Simulation summary

compound & symmetry & method & ΔH$_{f}$ [eV per atom] \\
\hline
monoclinic BaO$_{6}$PdTe$_{2}$ & C2/c & DFT (PBEsol) & -1.40 \\